Compound & Symmetry & Case & Functional & Result \\
\hline
Y24Cu7TiO48 & P1 & - & r2SCAN+U & calculated band-gap energy 0.8 eV \\
Ba2Mg5Pb3 & Ibam & - & r2SCAN & heat of formation -0.4 eV/atom \\
Nb4Au & I4/m & - & r2SCAN & crystal density 10.54 g/cm3; atomisation energy per atom 5.88 eV/atom; Fermi-level density of states 0.905 per eV per atom \\
Th2Ni7 & R-3m & H_{i} defect & r2SCAN & binding energy of a single interstitial H atom 0.08 eV; partial atomic volume of a single added H atom 3.6 Å³; net cell magnetic moment change ΔM for one added H atom -0.46 μB \\